Calculated properties

* cubic diamond (carbon), substitutional H dopant (H_C), charge +1, H relaxed off the site, no free-carrier scattering, 1e20 defects/cm³: r²SCAN + T-matrix and Boltzmann transport (remark: this method missed its lab check on dopants that give free carriers) mode-averaged phonon-defect scattering rate at 4 THz with only the interatomic force constants (IFCs) perturbed 0.57 ns⁻¹, mode-averaged phonon-defect scattering rate at 6 THz with only the interatomic force constants (IFCs) perturbed 3.8 ns⁻¹, mode-averaged phonon-defect scattering rate at 8 THz with only the interatomic force constants (IFCs) perturbed 34 ns⁻¹, mode-averaged phonon-defect scattering rate at 12 THz with only the interatomic force constants (IFCs) perturbed 99 ns⁻¹, mode-averaged phonon-defect scattering rate at 16 THz with only the interatomic force constants (IFCs) perturbed 180 ns⁻¹, mode-averaged phonon-defect scattering rate at 24 THz with only the interatomic force constants (IFCs) perturbed 120 ns⁻¹
* β-Ga2O3 (C2/m), interstitial Fe, charge +1, 3 unpaired electrons, no free-carrier scattering, 1e20 defects/cm³: HSE06 (partly with r²SCAN force constants) + T-matrix and Boltzmann transport (remark: the same calculation in r2SCAN missed its lab check on dopants that give free carriers; the defect's scattering is probably a little low; leaves out scattering by the defect's spin or reorientation; the longest shear waves are probably too slow; rough, as an atom is too loosely held to be harmonic) mode-averaged phonon-defect scattering rate at 1 THz with only the interatomic force constants (IFCs) perturbed 0.45 ns⁻¹
* 4H-silicon carbide, Pt at the Si position (Pt_Si), 4H polytype, hexagonal (h) Si site, charge -1, 3 unpaired electrons, no free-carrier scattering, 1e20 defects/cm³: r²SCAN + T-matrix and Boltzmann transport (remark: this method missed its lab check on dopants that give free carriers; the defect's scattering is probably a little low; leaves out scattering by the defect's spin or reorientation) mode-averaged phonon-defect scattering rate at 2 THz with only the interatomic force constants (IFCs) perturbed 0.085 ns⁻¹, mode-averaged phonon-defect scattering rate at 3 THz with only the interatomic force constants (IFCs) perturbed 0.49 ns⁻¹, mode-averaged phonon-defect scattering rate at 4 THz with only the interatomic force constants (IFCs) perturbed 1.9 ns⁻¹, mode-averaged phonon-defect scattering rate at 6 THz with only the interatomic force constants (IFCs) perturbed 32 ns⁻¹, mode-averaged phonon-defect scattering rate at 8 THz with only the interatomic force constants (IFCs) perturbed 150 ns⁻¹, mode-averaged phonon-defect scattering rate at 12 THz with only the interatomic force constants (IFCs) perturbed 94 ns⁻¹
* AlN (aluminum nitride), Se at the N position (Se_N), charge -1, no free-carrier scattering, 1e20 defects/cm³: HSE06 (partly with r²SCAN force constants) + T-matrix and Boltzmann transport (remark: the same calculation in r2SCAN missed its lab check on dopants that give free carriers; the defect's scattering is probably a little low) mode-averaged phonon-defect scattering rate at 2 THz with only the interatomic force constants (IFCs) perturbed 0.54 ns⁻¹, mode-averaged phonon-defect scattering rate at 3 THz with only the interatomic force constants (IFCs) perturbed 2.9 ns⁻¹, mode-averaged phonon-defect scattering rate at 4 THz with only the interatomic force constants (IFCs) perturbed 11 ns⁻¹, mode-averaged phonon-defect scattering rate at 6 THz with only the interatomic force constants (IFCs) perturbed 130 ns⁻¹, mode-averaged phonon-defect scattering rate at 8 THz with only the interatomic force constants (IFCs) perturbed 170 ns⁻¹, mode-averaged phonon-defect scattering rate at 12 THz with only the interatomic force constants (IFCs) perturbed 140 ns⁻¹
* rhombohedral ZnInGaO4 (indium gallium zinc oxide) (R3m), Sb at the Ga position (Sb_Ga), ordered model, charge +2, no free-carrier scattering, 1e20 defects/cm³: PBEsol (partly with r²SCAN force constants) + T-matrix and Boltzmann transport (remark: the same calculation in r2SCAN missed its lab check on dopants that give free carriers; the defect's scattering is probably a little low; the real, disordered material conducts heat much less well) mode-averaged phonon-defect scattering rate at 0.5 THz with only the interatomic force constants (IFCs) perturbed 0.012 ns⁻¹, mode-averaged phonon-defect scattering rate at 1 THz with only the interatomic force constants (IFCs) perturbed 0.16 ns⁻¹, mode-averaged phonon-defect scattering rate at 1.5 THz with only the interatomic force constants (IFCs) perturbed 0.74 ns⁻¹, mode-averaged phonon-defect scattering rate at 2 THz with only the interatomic force constants (IFCs) perturbed 2.4 ns⁻¹, mode-averaged phonon-defect scattering rate at 3 THz with only the interatomic force constants (IFCs) perturbed 32 ns⁻¹, mode-averaged phonon-defect scattering rate at 4 THz with only the interatomic force constants (IFCs) perturbed 40 ns⁻¹
* zinc-blende boron phosphide, Mo at the B position (Mo_B), charge +1, 2 unpaired electrons, no free-carrier scattering, 1e20 defects/cm³: HSE06 (partly with r²SCAN force constants) + T-matrix and Boltzmann transport (remark: the same calculation in r2SCAN missed its lab check on dopants that give free carriers; leaves out scattering by the defect's spin or reorientation; from a small supercell, whose images affect the defect strongly) mode-averaged phonon-defect scattering rate at 1.5 THz with only the interatomic force constants (IFCs) perturbed 0.19 ns⁻¹, mode-averaged phonon-defect scattering rate at 2 THz with only the interatomic force constants (IFCs) perturbed 0.62 ns⁻¹, mode-averaged phonon-defect scattering rate at 3 THz with only the interatomic force constants (IFCs) perturbed 3.9 ns⁻¹, mode-averaged phonon-defect scattering rate at 4 THz with only the interatomic force constants (IFCs) perturbed 20 ns⁻¹, mode-averaged phonon-defect scattering rate at 6 THz with only the interatomic force constants (IFCs) perturbed 150 ns⁻¹, mode-averaged phonon-defect scattering rate at 8 THz with only the interatomic force constants (IFCs) perturbed 170 ns⁻¹
* Si (silicon), substitutional Fe dopant (Fe_Si), charge -1, 1 unpaired electron, no free-carrier scattering, 1e20 defects/cm³: HSE06 (partly with r²SCAN force constants) + T-matrix and Boltzmann transport (remark: the same calculation in r2SCAN missed its lab check on dopants that give free carriers; leaves out scattering by the defect's spin or reorientation; rough, as its electronic state depends on the k-points) mode-averaged phonon-defect scattering rate at 1 THz with only the interatomic force constants (IFCs) perturbed 6.8 ns⁻¹, mode-averaged phonon-defect scattering rate at 1.5 THz with only the interatomic force constants (IFCs) perturbed 130 ns⁻¹, mode-averaged phonon-defect scattering rate at 2 THz with only the interatomic force constants (IFCs) perturbed 720 ns⁻¹, mode-averaged phonon-defect scattering rate at 3 THz with only the interatomic force constants (IFCs) perturbed 85 ns⁻¹, mode-averaged phonon-defect scattering rate at 4 THz with only the interatomic force constants (IFCs) perturbed 130 ns⁻¹, mode-averaged phonon-defect scattering rate at 6 THz with only the interatomic force constants (IFCs) perturbed 110 ns⁻¹
* Ge (germanium), substitutional Cd dopant (Cd_Ge), charge -2, no free-carrier scattering, 1e20 defects/cm³: PBEsol (partly with r²SCAN force constants) + T-matrix and Boltzmann transport (remark: the same calculation in r2SCAN missed its lab check on dopants that give free carriers; the host's gap nearly or wholly closes in this functional; sensitive to a small gap between the defect's levels) mode-averaged phonon-defect scattering rate at 0.5 THz with only the interatomic force constants (IFCs) perturbed 0.081 ns⁻¹, mode-averaged phonon-defect scattering rate at 1 THz with only the interatomic force constants (IFCs) perturbed 1.8 ns⁻¹, mode-averaged phonon-defect scattering rate at 1.5 THz with only the interatomic force constants (IFCs) perturbed 79 ns⁻¹, mode-averaged phonon-defect scattering rate at 2 THz with only the interatomic force constants (IFCs) perturbed 100 ns⁻¹, mode-averaged phonon-defect scattering rate at 3 THz with only the interatomic force constants (IFCs) perturbed 56 ns⁻¹, mode-averaged phonon-defect scattering rate at 4 THz with only the interatomic force constants (IFCs) perturbed 2.8 ns⁻¹